First-principles data

CBrAs (R3m, #160), biaxially strained by -1.5% in the (0001) plane; HSE06+D3; calculated electronic band gap: 3.94 eV